First-principles data

Calculations on GaAl₂As₂Bi [I4̄m2] with PET-MAD-S 1.6 (machine-learned potential) (remark: without LO-TO splitting) yield a top zone-centre optical mode of 345 cm-1.

With DFT (r2SCAN), we obtain for Mg3Y2Mn [P4/mmm] (remark: doubtful: it relaxed to a cell whose proportions differ from the given one's by over 8%; without LO-TO splitting) a top zone-centre optical mode of 245 cm-1.

Calculations on ordered Sn₀.₂Si₀.₈ [I4̄m2] with hybrid DFT (HSE06) (remark: without LO-TO splitting) yield a top zone-centre optical mode of 487 cm-1.

Calculations on C₃IN [P2₁/m] (constrained to the C₃BrN lattice) with PET-OMAD-S+D3(BJ) (machine-learned potential) (remark: without LO-TO splitting) yield a top zone-centre optical mode of 2278 cm-1.

With DFT (r2SCAN), we obtain for ordered CaSi₀.₅Ge₀.₅O₃ [Fm3̄m] (constrained to the Sr₂SiGeO₆ lattice) (remark: without LO-TO splitting) a top zone-centre optical mode of 832 cm-1.

Calculations on CB₄Cl₆O [R3m] with r2SCAN+D3(BJ) (remark: without LO-TO splitting) yield a top zone-centre optical mode of 2195 cm-1.

Calculations on AgCuB₂S₄ [I4̄] ((100)-plane biaxial strain: -1.2%) with hybrid DFT (HSE06) (remark: without LO-TO splitting) yield a top zone-centre optical mode of 692 cm-1.

Calculations on In₃Pd₂ [P3̄m1] (ε_[112̄0] = -2%, uniaxial) with hybrid DFT (HSE06) (remark: doubtful: differences from other cells or methods may come from unequal k-meshes, smearings or other settings; without LO-TO splitting) yield a top zone-centre optical mode of 184 cm-1.